Simulation summary

r2SCAN run on Ca3Zn3Ga2 (space group Cmcm, No. 63) finished: hyperbolic window width = 0.00 eV, interband ε2 averaged over 800–2500 nm = 34
r2SCAN run on La3Ni2B2N3 (space group I4/mmm, No. 139) finished: hyperbolic window width = 0.25 eV, interband ε2 averaged over 800–2500 nm = 5.2
r2SCAN run on MgZn17In (space group R3m, No. 160) finished: hyperbolic window width = 0.00 eV, interband ε2 averaged over 800–2500 nm = 93
r2SCAN run on YCdIn (space group P63mc) finished: hyperbolic window width = 0.00 eV, interband ε2 averaged over 800–2500 nm = 22
r2SCAN+rVV10 run on La2YTe4 (space group Imma, No. 74) finished: hyperbolic window width = 0.07 eV, interband ε2 averaged over 800–2500 nm = 0.62
r2SCAN run on Y2Zn3Al (space group Fmmm, No. 69) finished: hyperbolic window width = 0.00 eV, interband ε2 averaged over 800–2500 nm = 25
r2SCAN run on Sr3Au4Zn2 (space group C2/m, No. 12) finished: hyperbolic window width = 0.00 eV, interband ε2 averaged over 800–2500 nm = 28
r2SCAN run on BiTeO4 (space group C2/c, No. 15) finished: hyperbolic window width = 0.49 eV, interband ε2 averaged over 800–2500 nm = 4.2
r2SCAN run on La6Rh2Sn (space group C2/m, No. 12) finished: hyperbolic window width = 0.00 eV, interband ε2 averaged over 800–2500 nm = 40
r2SCAN run on CeNi3 (space group P6_3/mmc, No. 194) finished: hyperbolic window width = 0.00 eV, interband ε2 averaged over 800–2500 nm = 58
r2SCAN run on Ca2Pd3PtGa4 (space group P-4m2) finished: hyperbolic window width = 0.00 eV, interband ε2 averaged over 800–2500 nm = 45
r2SCAN run on LaRh4Ir2 (space group I4/mmm, No. 139) finished: hyperbolic window width = 0.00 eV, interband ε2 averaged over 800–2500 nm = 58
r2SCAN run on La2Pd3InAl4 (space group P-4m2) finished: hyperbolic window width = 0.00 eV, interband ε2 averaged over 800–2500 nm = 35
r2SCAN run on Sc4InGaC2 (space group P-6m2, No. 187) finished: hyperbolic window width = 0.38 eV, interband ε2 averaged over 800–2500 nm = 20
r2SCAN run on ZrNbMo14 (space group Cmmm, No. 65) finished: hyperbolic window width = 0.00 eV, interband ε2 averaged over 800–2500 nm = 37
r2SCAN run on Pt3AgB (space group Imm2) finished: hyperbolic window width = 0.00 eV, interband ε2 averaged over 800–2500 nm = 32
r2SCAN run on La2Ni2Cu3 (space group C2/m, No. 12) finished: hyperbolic window width = 0.00 eV, interband ε2 averaged over 800–2500 nm = 45
r2SCAN run on Sc2CoIn8 (space group P4/mmm, No. 123) finished: hyperbolic window width = 0.00 eV, interband ε2 averaged over 800–2500 nm = 41
r2SCAN run on La2CuAl7 (space group P4mm) finished: hyperbolic window width = 0.00 eV, interband ε2 averaged over 800–2500 nm = 49
r2SCAN run on Ca2Cu4Ga5 (space group Immm, No. 71) finished: hyperbolic window width = 0.00 eV, interband ε2 averaged over 800–2500 nm = 43
r2SCAN run on Ti3Pd2Al3 (space group Immm, No. 71) finished: hyperbolic window width = 0.00 eV, interband ε2 averaged over 800–2500 nm = 41
r2SCAN run on Rh2PtSn4 (space group C2/m, No. 12) finished: hyperbolic window width = 0.00 eV, interband ε2 averaged over 800–2500 nm = 30
r2SCAN run on Sr2Ir4Ge3As (space group P-4m2, No. 115) finished: hyperbolic window width = 0.00 eV, interband ε2 averaged over 800–2500 nm = 35
r2SCAN run on Ag3Zn4 (space group I4/mmm, No. 139) finished: hyperbolic window width = 0.00 eV, interband ε2 averaged over 800–2500 nm = 17
r2SCAN run on BaPdZn6 (space group P4/mmm, No. 123) finished: hyperbolic window width = 0.00 eV, interband ε2 averaged over 800–2500 nm = 47
r2SCAN run on Nb2V2Mo3 (space group C2/m, No. 12) finished: hyperbolic window width = 0.00 eV, interband ε2 averaged over 800–2500 nm = 59
r2SCAN run on SrNiRhGe2 (space group P4/nmm) finished: hyperbolic window width = 0.00 eV, interband ε2 averaged over 800–2500 nm = 38
r2SCAN run on Ca2MgPd3As4 (space group P-4m2) finished: hyperbolic window width = 0.00 eV, interband ε2 averaged over 800–2500 nm = 27
r2SCAN run on LaAuZn (space group P6_3/mmc, No. 194) finished: hyperbolic window width = 0.00 eV, interband ε2 averaged over 800–2500 nm = 43
r2SCAN run on MoRh (space group P4/mmm, No. 123) finished: hyperbolic window width = 0.00 eV, interband ε2 averaged over 800–2500 nm = 41
r2SCAN run on CaLaCu4 (space group Immm, No. 71) finished: hyperbolic window width = 0.00 eV, interband ε2 averaged over 800–2500 nm = 37
r2SCAN run on ZrTiCu (space group P4/mmm, No. 123) finished: hyperbolic window width = 0.00 eV, interband ε2 averaged over 800–2500 nm = 47